First-principles data

low-density amorphous structure of InGaZnO4 at 5.24 grams per cubic centimetre, O atom (bonded to 2 In and 1 Ga; 2.75 Å from the defect) at interstitial H (charge -1; as H on metal; nearest metals Zn at 1.6 Å, In at 2.0 Å, Ga at 2.9 Å, Ga at 3.1 Å and In at 3.3 Å) / r²SCAN (remark: such values missed their lab check; a learned potential made the glass; usually not the lowest form at this charge) / quadrupole coupling C_Q of ¹⁷O 4.78 MHz / field-gradient asymmetry η 0.18